Simulation summary

ordered Ge0.25Si0.75O2 [Immm, no. 71], +3% equibiaxial strain in (010), other strain components zero by PBEsol -> mean distance to the closest neighbouring atom 1.812 Å, shortest bond length from Si to its first coordination sphere 1.784 Å, maximum first-shell bond length around silicon 1.940 Å
HfNBr (hafnium nitride bromide), freestanding sheet, +3% in-plane biaxial strain by PBEsol -> mean distance to the closest neighbouring atom 2.341 Å, thickness t measured between outermost atomic centres 5.700 Å, shortest bond length from N to its first coordination sphere 2.141 Å, maximum first-shell bond length around nitrogen 2.173 Å
ordered Cd0.5Zn0.5Se [P3m1, no. 156], [1-100], [0001] shear strain component = +4.5% by PBEsol -> mean distance to the closest neighbouring atom 2.491 Å, shortest bond length from Zn to its first coordination sphere 2.441 Å, maximum first-shell bond length around zinc 2.499 Å
GaAlN2 [R3m], +3% biaxial strain in the (0001) plane, other dimensions held by PBE -> mean distance to the closest neighbouring atom 1.949 Å, shortest bond length from Ga to its first coordination sphere 1.998 Å, maximum first-shell bond length around gallium 1.999 Å
ZnSiN2 (zinc silicon nitride) [P3m1, no. 156], +2.4% equibiaxial strain in (0001), other strain components zero by PBE -> mean distance to the closest neighbouring atom 1.812 Å, shortest bond length from Zn to its first coordination sphere 1.981 Å, maximum first-shell bond length around zinc 2.160 Å
ordered InP0.75As0.25 [Amm2, no. 38], +2% strain along the [001] axis, no transverse cell relaxation by PBEsol -> mean distance to the closest neighbouring atom 2.573 Å, shortest bond length from As to its first coordination sphere 2.620 Å, maximum first-shell bond length around arsenic 2.629 Å
GeTe2 (germanium ditelluride), freestanding sheet by PBE -> mean distance to the closest neighbouring atom 2.629 Å, thickness t measured between outermost atomic centres 3.353 Å, length of lattice vector a 4.051 Å, average distance from the Te site to its 2 nearest neighbors 2.629 Å
HfSeTe [P-3m1, no. 164], cell parameters taken from MoSeTe by PBE+D3(BJ) -> mean distance to the closest neighbouring atom 2.687 Å, average distance from the Hf site to its 6 nearest neighbors 2.740 Å